MoSeTe (P-6m2, No. 187)
functional: DFT (LDA)
ΔE$_f$: -0.45 eV atom⁻¹

SiO$_2$ (I-4, No. 82)
functional: rSCAN
remark: doubtful: it includes the strain energy of another functional's geometry
ΔE$_f$: -3.05 eV atom⁻¹
observed: SiO2 (α-tridymite): formation enthalpy = -909 kJ/mol, or -3.14 eV/atom

Ti$_2$V$_2$Si$_3$Ge (Pm, No. 6)
functional: DFT-PBE
ΔE$_f$: -0.51 eV atom⁻¹

titanium manganese germanide (TiMn$_6$Ge$_6$) (P6/mmm, No. 191)
functional: DFT-PBE
ΔE$_f$: -0.24 eV atom⁻¹

ZrTa4C5 (C2/m)
functional: DFT (LDA)
remark: doubtful: it includes the strain energy of another functional's geometry
ΔE$_f$: -0.78 eV atom⁻¹

BiSbS$_3$ (Pnma, No. 62)
functional: r2SCAN+rVV10
remark: doubtful: it includes the strain energy of another functional's geometry
ΔE$_f$: -0.44 eV atom⁻¹

Ir8GeSi7 (R3)
functional: DFT (LDA)
remark: doubtful: it includes the strain energy of another functional's geometry
ΔE$_f$: -0.58 eV atom⁻¹

tetragonal NaCo₂BiO₄ (P4/nmm)
functional: PBE+U
ΔE$_f$: -1.42 eV atom⁻¹

Al$_4$TeSe$_2$S (P3m1, No. 156)
functional: PBE+D3
ΔE$_f$: -0.64 eV atom⁻¹

Mg$_2$NbGeO$_6$ (R3, No. 146)
functional: DFT-PBE
ΔE$_f$: -2.32 eV atom⁻¹

TaGeSi (Cm, No. 8)
functional: PW91
remark: doubtful: it includes the strain energy of another functional's geometry
ΔE$_f$: -0.22 eV atom⁻¹

Ca-Pt compound CaPt$_5$ (P6/mmm, No. 191)
functional: DFT-PBE
ΔE$_f$: -0.53 eV atom⁻¹

Cs$_2$Zn$_3$N$_2$O (P6/mmm, No. 191)
functional: DFT-PBE
ΔE$_f$: 0.02 eV atom⁻¹

AuVO2 (R-3m)
functional: revPBE
remark: doubtful: it includes the strain energy of another functional's geometry
ΔE$_f$: -1.48 eV atom⁻¹

HfCoSiGe (Pm, No. 6)
functional: DFT-r2SCAN
remark: doubtful: it includes the strain energy of another functional's geometry
ΔE$_f$: -0.28 eV atom⁻¹

Li2Ag4O3 (P-3m1)
functional: SevenNet-0 (machine-learned potential)
ΔE$_f$: -0.46 eV atom⁻¹